Crystal	Method	Volume expansion caused by the dopant [Å³]	Residual energy E<sub>res</sub> after removing the dopant [eV]	Absolute residual ΔV after dopant removal [Å³]
As for Si in the film (site 1, with 1 Ti and 3 Si as neighbours) at a contact of amorphous Ti0.50Si0.50 on Si, sample 4	r2SCAN	2.05	-3e-05	0.060